First-principles data

Au1 Co1 S2 (P2/c), neutral antisite sulfur on the gold sublattice, relative to the pure elements, supercell of 32 atoms by DFT (r2SCAN) -> formation energy E_f 0.89 eV
Al11 Ru1 Y1 (P1̄), neutral missing aluminum atom (next to 10 Al), relative to the pure elements, supercell of 26 atoms by PET-OMAD-S (machine-learned potential) -> formation energy E_f 0.08 eV
Ba1 Pd1 Te1 (P6̄m2), neutral missing tellurium atom (site 2 of 2), relative to the pure elements, supercell of 36 atoms by hybrid DFT (HSE06) (remark: doubtful: it includes the strain energy of another functional's geometry) -> formation energy E_f 4.39 eV
Ga1 Mg3 (P6̄m2), neutral missing gallium atom, 48-site supercell, μ_Mg at the Mg-rich limit by SevenNet-0 (machine-learned potential) -> formation energy E_f 0.33 eV
Au1 Sb1 Sn3 (P1), neutral interstitial oxygen atom, relative to the pure elements, supercell of 30 atoms by MS-PBEl (remark: doubtful: it includes the strain energy of another functional's geometry) -> formation energy E_f -1.37 eV
FePd3 (I4/mmm), neutral Pd vacancy (site 1 of 3), 32-atom cell, Pd-rich by DFT (PBEsol) -> formation energy E_f 1.71 eV
Ag2 S1 Se3 Si1 Sr1 (P1), neutral missing selenium atom (site 1 of 3), relative to the pure elements, supercell of 32 atoms by DFT (PBEsol) -> formation energy E_f 1.68 eV
C2 N3 Nb4 V1 (Amm2), neutral missing nitrogen atom (site 3 of 3), relative to the pure elements, supercell of 50 atoms by DFT (r2SCAN) -> formation energy E_f 3.17 eV